Computed values

MgLaNi2Si2 in P-3m1 / r2SCAN / theoretical energy gap: 0.00 eV
Sr3AgIn, slab cut parallel to the (001) plane, film thickness ca. 11 Å, Miller indices {110} in the underlying tetragonal lattice, Sn substitution at the outermost In positions / HSE06 (remark: doubtful) / density of electronic states g(E) within roughly 0.2 eV on either side of the Fermi level: 0.574 states/eV per atom
Mg7In in C2/m, Zn substituting for In, 1 in 4 / r2SCAN / energy of substitution: 0.51 eV
(010)-oriented PbCd2SeTe2 surface in Cm, film thickness 6.8 Å / r2SCAN / CBM depth below vacuum: 3.70 eV
(100)-oriented Ba3SiCl2 surface in Immm, film thickness 7.0 Å / PBEsol / γ_surf: 0.52 J/m2
HgTlF6 in P-1 / rev-vdW-DF2 / ΔEf: -1.47 eV atom⁻¹
In2Ga3As4Bi in F222 / PET-OMat-S (machine-learned potential) / V/N: 28.0 Å^3/atom
Ni4Al in Imma, (001) surface, 5.9 Å film / PBEsol / γ_surf: 2.43 J/m2
Mg2Rh6C in Fm-3m / PBEsol / V/N: 13.3 Å^3/atom
Ga2SeS in R3m, two-dimensional crystal, N = 2 layers / LDA / mh* (harmonic average over directions): 2.834 m0
PtAuCuIn in I-4m2, Pt-site Fe (Fe_Pt), 1/8 substitution / LDA / density of electronic states g(E) within roughly 0.4 eV on either side of the Fermi level: 0.376 states/eV per atom / spin polarisation in the vicinity of the Fermi level: -14.17 % / maximum spin magnetic moment on a single atom: 2.533 μ_B
(110)-oriented Nb3Cu2 surface in I4/mmm, film thickness 9.2 Å / MVS / electron work function: 4.67 eV
SrAl2S4 in Cccm, neutral antisite Sr on the Al sublattice (Sr_Al), 28 atoms per supercell / r2SCAN / average nearest-neighbor outward relaxation at the defect site: 0.315 Å / greatest distance moved by any host atom: 0.968 Å
La2Ni3PtGe4 in P-4m2 / HISS / V/N: 17.3 Å^3/atom
Na2LiAu3 in P63/mmc, Ag substituting for Na, 1 in 12 / optB88-vdW (remark: doubtful: it includes the strain energy of another functional's geometry) / energy of substitution: 0.73 eV
Be2ZnCdSi4P8 in C2 / r2SCAN / average distance between Zn and its 4 nearest neighbours: 2.288 Å / average distance between Cd and its 4 nearest neighbours: 2.446 Å
(101)-oriented Tl2SeBr6 surface in I4/m, film thickness 11.8 Å / PBEsol / CBM depth below vacuum: 4.81 eV
PtPd8 in I4/mmm / EAM (force field) (remark: without LO-TO splitting) / ω_max(Γ): 190 cm^-1
NbIr, (101) film, about 9 Å thick, with Ta for the outermost Nb / vdW-DF2 / density of electronic states g(E) within roughly 0.2 eV on either side of the Fermi level: 0.840 states/eV per atom
(010)-oriented Y7Pd2Se2 surface in Imm2, film thickness 7.6 Å / HSE06 / electron work function: 3.55 eV
K2SbBr5 in C2 / HSE06 / theoretical min. direct gap: 2.221 eV / mh* (harmonic average over directions): 0.886 m0
In4P2AsSb in P-4m2, neutral antisite P on the Sb sublattice (P_Sb), 32 atoms per supercell / r2SCAN / theoretical electronic gap between occupied and empty levels: 0.174 eV
(100)-oriented MnRh5Cu2 surface in I4/mmm, film thickness 5.6 Å / PBEsol / γ_surf: 2.57 J/m2
(110)-oriented SrSiAs2 surface in I-42d, film thickness 10.1 Å / PBEsol / CBM depth below vacuum: 3.19 eV
MgZn3Cd6S2Te8 in P1 / PET-MAD-S 1.6 (machine-learned potential) / shear modulus (VRH average): 16.25 GPa / polycrystalline Young's modulus (Hill): 43.30 GPa / highest Gamma-point phonon wavenumber of the calculated cell: 327.9 cm^-1 / mixing energy relative to Mg2Cd3STe4 and Zn2Cd3STe4 in the Imm2 structure: 0.987 meV atom⁻¹ / Poisson's ratio νH in the Hill approximation: 0.332 / polycrystalline longitudinal elastic wave velocity vl: 3.474 km s⁻¹
PbSnS2 in C2/m, neutral antisite Pb on the S sublattice (Pb_S) (site 4 of 4), vs. pure elements, 48 atoms/cell / PBEsol / energy of formation: 2.53 eV
HfAlC2 in P4/mmm, neutral C vacancy (V_C) (next to 4 Al and 2 Hf), vs. pure elements, 32 atoms/cell / PBEsol / energy of formation: -2.98 eV
1T-HfTe2 in P-3m1 / rVV10 / density of electronic states g(E) within roughly 0.4 eV on either side of the Fermi level: 0.273 states/eV per atom
YRuAl11 in P-1 / mBEEF / density of electronic states g(E) within roughly 0.4 eV on either side of the Fermi level: 0.389 states/eV per atom
VOF3 in P21/c, two-dimensional crystal, 1 ML / rVV10 / cleaving energy: 0.23 J/m2
Nb4AsP3 in Pm, As-site Pb (Pb_As) (site 2 of 2), 1/4 substitution / PBEsol / energy of substitution: 3.45 eV
Cs7RbAs2I2 in Pm / r2SCAN / ΔEf: -0.89 eV atom⁻¹